DFT results

We ran HISS on N_O point defect close to the interface of amorphous SiO2 on amorphous InGaZnO4 (6.5 Å into the a-InGaZnO4 from interface 1) (remark: one site in one model; a metastable level in HSE06; the glass itself may hold the carrier; includes a wider rearrangement of the stack; an unsure charge correction; the same calculation in HSE06 missed its lab check) and found that its transition level above valence band of amorphous InGaZnO4 (+4/+3) is 3.45 eV and its transition level above valence band of amorphous InGaZnO4 (+3/+2) is 2.87 eV.
When C on O's site with added F near the interface of amorphous Al2O3 on amorphous InGaZnO4 (1.2 Å into the amorphous InGaZnO4 from interface 1) is calculated with TASK (remark: one site in one model; one charge is only metastable; the glass itself may hold the carrier; a nearby site is lower; a lower state of another sort isn't counted; includes a wider rearrangement of the stack; the same calculation in HSE06 missed its lab check), the transition level above valence band of amorphous InGaZnO4 (+4/+3) is -0.06 eV.